{"formula": "Sc6Hf2N7", "sg": "P3m1", "xc": "r2SCAN", "energy of formation [eV per atom]": -2.01}
{"formula": "MoB2O6", "sg": "Pmn21", "xc": "r2SCAN", "energy of formation [eV per atom]": -2.29}
{"formula": "La2BC", "sg": "P21/m", "xc": "r2SCAN", "energy of formation [eV per atom]": -0.38}
{"formula": "Cu9Hg4Be3Ge4Te20", "sg": "I-4", "xc": "r2SCAN", "energy of formation [eV per atom]": -0.17}
{"formula": "PtAu2", "sg": "Cmcm", "xc": "r2SCAN+rVV10", "energy of formation [eV per atom]": 0.08}
{"formula": "CaBi2Te4", "sg": "R-3m", "xc": "r2SCAN+rVV10", "energy of formation [eV per atom]": -0.72}
{"formula": "Ga2Si2O7", "sg": "P21/c", "xc": "r2SCAN", "energy of formation [eV per atom]": -2.54}
{"formula": "Zr4Fe7Si", "sg": "R-3m", "xc": "r2SCAN", "energy of formation [eV per atom]": -0.30}